Computed values

Crystal	Space group	Theory	Average distance from the Hg site to its 6 nearest neighbors [Å]
Hg3SSe2	C2/c	DFT-r2SCAN	3.106